First-principles data

- non-crystalline TiO2, one N2 molecule, at one cell's lowest site, centred 2.51 Å from the nearest atom of the undisturbed glass, closest contact N to O 2.66 Å, at rest: r2SCAN+rVV10 (remark: a learned potential made the glass) Bader charge of the molecule -0.05 e, bond length in the molecule 1.113 Å, largest displacement of an atom of the glass 0.23 Å, strain energy of the glass 0.15 eV
- clean (001) surface of monoclinic ZrO2, ordered monolayer of the amine C8H19N (R-NH2 → RNH2*, R = octyl), 2.48 molecules per nm², 2 per cell: r2SCAN+rVV10 on rev-vdW-DF2 geometries (remark: not checked against measurements; the surface may rebuild to a lower form; includes a rearrangement of the surface) reaction energy per molecule (from the uncoated surface and the gas, negative if favourable) -2.26 eV
- tetragonal (P42/nmc) Hf0.5Zr0.5O2 with N on 3.12% of the anion sites and F on 3.12% of the anion sites, stress-free, one quasi-random Hf16Zr16O60N2F2 cell: r2SCAN+rVV10 (remark: the tetragonal cell is distorted, and is tetragonal only on average) mean Bader charge of Hf 2.72 e, mean Bader charge of Zr 2.69 e, mean Bader charge of O -1.36 e, mean Bader charge of F -0.82 e, mean Bader charge of N -1.72 e
- diamond-cubic germanium, complex formed by a C substitutional and a N substitutional (C_Ge–N_Ge), at the measured lattice, charge 0, spin 1/2, about C3v symmetry, nucleus: Ge with 4 Ge at 2.44 to 2.45 Å, 6.4 Å from the atom with the most spin, mean of 3 alike: HSE06 (remark: the isotropic part lacks core polarization) principal ⁷³Ge hyperfine value (smallest in size) -1.49 MHz, principal ⁷³Ge hyperfine value (middle in size) -1.51 MHz, principal ⁷³Ge hyperfine value (largest in size) -2.93 MHz
- solid Al(C14H23N2O2)(Me)2 (C14H23N2O2 has SMILES CC(C1=NC(C(C)C)CO1)=C1[N-]C(C(C)C)CO1), molecular crystal, space group P212121, 8 formula units per primitive cell: r2SCAN+rVV10//rev-vdW-DF2 (remark: the same calculation in rev-vdW-DF2 missed its lab check on differences between like compounds) static sublimation energy (no vibrations) 122.1 kJ/mol, sublimation enthalpy at 298 K (estimated as the static energy minus 2RT) 117.2 kJ/mol
- gas-phase reaction Hf(CH3O)(MeCp)2(CH3) + Si(O)(OSiH3)2 → Hf(OSi(OSiH3)2(cyclo[C(CH3)CHCHCHCH]))(CH3O)(MeCp)(CH3), second reactant: a molecular model of a silanone, which is an Si=O; surface modeled: silica: ωB97X-D3(BJ) Hirshfeld charge on the Hf in the product 0.69 e, Hirshfeld charge on the Si at the reaction site in the product 0.53 e
- Pca2_1 ZrO2 (010) slab in vacuum (6 cation layers), polar axis c, 2×1 cell, bare, doped with 1 Al for Zr and 1 interstitial H per 54 Å² cell, dopants in the outermost cation layer: one-shot HSE06 on r2SCAN+rVV10 orbitals and geometries (remark: not checked against measurements; the k-mesh can miss a band edge) ionisation energy (face near the dopants) 7.86 eV, ionisation energy (far face) 8.76 eV, electron affinity (face near the dopants) 2.60 eV, electron affinity (far face) 3.50 eV, calculated band gap (counting any surface states) 5.26 eV
- short-circuited TiN(111)/ZrO2(001)/TiN(111) capacitor with a polar Pca2_1 film and Ti-terminated electrodes, 8 cation planes thick, rock-salt TiN strained to fit the film, abrupt single-domain model, polarization counted from cubic fluorite, with 1/2 N added for each outermost cation at its top interface: TASK on r2SCAN+rVV10 geometries (remark: not checked against measurements; a band edge is near the Fermi level in r2SCAN+rVV10, so carriers may spill into the film; electrons in the film probably pin an interface's barrier) difference between the polarities in the two interfaces' mean electron barrier (polarized up minus down) 0.21 eV
- B_Si near the HfO2/Si(001) interface, 0.0 Å into the amorphous HfO2 from interface 1, the upper (001) face of Si against HfO2: r²SCAN (remark: one site in one model; shallow levels aren't counted; includes a wider rearrangement of the stack) stable charge with the Fermi level at the VBM of Si 1 e, stable charge with the Fermi level at the CBM of Si -1 e
- bare NiSi(010), in the setting Pnma, whose b is the shortest axis, Cl atom (in Cl3Ta; bonded to Ta, and to Ni of the surface; one of 2 alike) of reacted TaCl5 (split into Cl3Ta (on Ni and Si) and 2 × Cl (on Si)), coverage 0.89 per nm²: RPBE ΔSCF on r2SCAN+rVV10 geometries (remark: not checked against measurements; the thin slab distorts; the surface is metastable, as it has a lower form; other products may be lower) core-level Cl 2p3/2 binding-energy shift (relative to Cl bonded to Ta in gaseous TaCl5, a mean over 5 such atoms, after adding the adsorbate-free surface's work function) -2.06 eV
- wurtzite aluminum nitride, complex formed by Sc substituting for Al and Sc substituting for Al (Sc_Al–Sc_Al), in its lowest form at each charge: HSE06 (remark: not checked against measurements) relaxation volume (charge 0) 13.8 Å³, slope of the formation energy with tensile biaxial strain in the (001) plane (charge 0) -371 meV/%, slope of the formation energy with tensile strain under uniaxial stress along [100] (charge 0, minimum over orientations) -134 meV/%, slope of the formation energy with tensile strain under uniaxial stress along [100] (charge 0, maximum over orientations) -130 meV/%
- the reaction SiH3CH3* → SiH2CH3* + H* on Si-terminated Mo3Si(110) precovered with 3.0 CO per nm², 1.35 nm² cell: RPBE//rev-vdW-DF2 (remark: not checked against measurements) reaction energy (each species adsorbed separately) -0.02 eV
- molybdenum mononitride in Pnma, Cl bound to the N vacancy, Cl next to 6 Mo and 7 N, including the vacancy's formation, Cl taken from HCl with release of H2, removed N referred to the pure element: r²SCAN (remark: not checked against measurements; the defect's cell may have distorted, which slightly raises its energy) solution energy (without zero-point energy) 4.64 eV, solution energy (with zero-point energy) 4.66 eV
- ferroelectric orthorhombic hafnium oxide, complex formed by Al substituting for Hf and Al substituting for Hf (Al_Hf–Al_Hf), charge -1, spin 1/2, about C1 symmetry, nucleus: Hf with 7 O at 2.05 to 2.33 Å, 3.48 Å from the atom with the most spin: PBEsol on HSE06 geometries (remark: this charge is never the stable one; the electron may be partly the host's own) net spin on the atom (in its Voronoi cell) 0.000 electrons
- gaseous Mo(cod)(CO)4, name: tetracarbonyl(1,5-cyclooctadiene)molybdenum: G0W0@ωB97X-D3(BJ)//ωB97X-D3(BJ) (remark: not checked against measurements) binding energy of occupied level 19 (counted from the highest, with levels of like energy grouped) 16.9 eV, binding energy of occupied level 20 (counted from the highest, with levels of like energy grouped) 17.6 eV, binding energy of occupied level 21 (counted from the highest, with levels of like energy grouped) 18.1 eV, binding energy of occupied level 22 (counted from the highest, with levels of like energy grouped) 18.6 eV, binding energy of occupied level 23 (counted from the highest, with levels of like energy grouped) 18.7 eV, binding energy of occupied level 24 (counted from the highest, with levels of like energy grouped) 19.9 eV
- non-crystalline SiO2 with F, in reconstructed form, one impact of a neutral 5 eV O atom, incident along the normal, aimed at a point 0.1 Å from the highest Si atom, on a line that passes 0.89 Å from F 0.8 Å above the top and 0.10 Å from Si 0.4 Å below the top, slab at 0 K, depths below the host's highest atom, negative above it: r2SCAN molecular dynamics (remark: the total energy wasn't well conserved; one trajectory, not a mean; a learned potential made the glass) kinetic energy of the projectile (at 66.5 fs) 0.40 eV, kinetic energy of the projectile (at 92.8 fs) 0.68 eV, kinetic energy of the projectile (at 118.5 fs) 0.60 eV, kinetic energy of the projectile (at 156.3 fs) 0.22 eV, kinetic energy of the projectile (at 198.7 fs) 0.07 eV
- titanium carbide in Fm-3m, interstitial O diffusion, at rest O takes a site of C and pushes that atom out, under 1 bar each of H2O and H2, as if the solution stayed dilute and no compound formed: r2SCAN + harmonic transition-state theory (remark: not checked against measurements; a lower path may have been missed) log10 of the permeability in atoms/(m s) (100 °C) -53.8, log10 of the permeability in atoms/(m s) (400 °C) -21.0, log10 of the permeability in atoms/(m s) (800 °C) -5.6
- amorphous Ga2O3 (a-Ga2O3), O atom (neighbours Ga at 1.86 Å (which has 4 O), Ga at 1.87 Å (4 O), Ga at 1.90 Å (4 O)), defect-free, quenched sample 7: r²SCAN (remark: not checked against measurements; a learned potential made the glass) initial-state O 1s binding-energy shift (relative to its element's mean in the defect-free film) 0.88 eV
- Ge dangling bond backed by two Si and one Ge near the interface of SiO2 on relaxed Si0.25Ge0.75(001), 1.4 Å into the Si0.25Ge0.75 from interface 1, total charge 0, reaction: Ge-H → bare Ge + H in a nearby bond: r2SCAN + transition-state theory with a kT/h prefactor (remark: one path at one site in one model; more than one step, with one saddle converged; the same calculation in HSE06 missed its lab check) log10 of the zero-point-corrected forward rate per second (at 125 °C) -13.4, log10 of the zero-point-corrected forward rate per second (at 400 °C) -2.4, log10 of the zero-point-corrected reverse rate per second (at 125 °C) 5.7, log10 of the zero-point-corrected reverse rate per second (at 400 °C) 8.9
- C_O with added H near the a-Al2O3/a-InGaZnO4 interface, 0.1 Å into the amorphous InGaZnO4 from interface 2: r²SCAN (remark: one site in one model; includes a wider rearrangement of the stack; an unsure charge correction; its depth differs with its charge; the passivant doesn't stay bonded at the defect; not checked against measurements) passivation reaction energy (negative if exothermic) exchanging atoms with H2 molecules (Fermi level at mid-gap of amorphous InGaZnO4) -1.20 eV
- CH3CHI on the (111) surface of iridium precovered with 4.8 iodine atoms per nm², 1.03 nm² cell: rev-vdW-DF2 (remark: this method missed its lab check on clean surfaces; an adsorbed state may be short-lived) formation energy (against CH4(g), HI(g) and H2(g)) 1.27 eV
- zincblende gallium arsenide in F-43m, complex formed by Mg substituting for Ga and interstitial H (Mg_Ga–H_i), in its lowest form at each charge: r²SCAN (remark: the pair may not be bound) relaxation volume (charge -2, Fermi level at the valence band top) 10.2 Å³, relaxation volume (charge -2, Fermi level at the conduction band bottom) -25.3 Å³, slope of the formation energy with tensile biaxial strain in the (001) plane (charge -2, Fermi level at the valence band top, minimum over orientations) -59 meV/%, slope of the formation energy with tensile biaxial strain in the (001) plane (charge -2, Fermi level at the valence band top, maximum over orientations) -40 meV/%, slope of the formation energy with tensile strain under uniaxial stress along [110] (charge -2, Fermi level at the valence band top, minimum over orientations) -39 meV/%, slope of the formation energy with tensile strain under uniaxial stress along [110] (charge -2, Fermi level at the valence band top, maximum over orientations) -1 meV/%
- H3PO4 attack on the Si-O bond of Si(OH)2-O in the Si(OH)2O(SiH2O)4 ring, a cluster model of SiO2, in water with H3O⁺ present, 3 further explicit waters, etchant at 1 mol/L, its parts already together, associative path: ωB97M-V/SMD//B3LYP-D4 (remark: this method missed its lab check) gas-phase electronic part of the Gibbs energy barrier at 25 °C -5.8 kJ/mol, continuum solvation part of the Gibbs energy barrier at 25 °C -13.0 kJ/mol, zero-point part of the Gibbs energy barrier at 25 °C 17.9 kJ/mol, thermal enthalpy part of the Gibbs energy barrier at 25 °C -4.2 kJ/mol, entropic (-TΔS) part of the Gibbs energy barrier at 25 °C 70.1 kJ/mol
- zincblende gallium phosphide, interstitial Mn (Mn_i): r²SCAN Bader charge of the Mn atom (defect charge +2) 0.97 e, Bader charge of the Mn atom (defect charge +1) 0.75 e, Bader charge of the Mn atom (defect charge 0) 0.58 e